Calculations on monoclinic Ge2 Si1 Sn1 (space group Pm) (+2% uniaxial strain along [010]) with r²SCAN yield a maximum distance from Si to its first-shell neighbors of 2.568 angstrom and an average lateral strain of -0.410 %.
Calculations on orthorhombic C1 Si1 (space group Imm2) (-1.6% biaxial strain in the (100) plane) with r²SCAN yield a maximum distance from Si to its first-shell neighbors of 1.915 angstrom and a strain along the (100) plane normal of 0.441 %.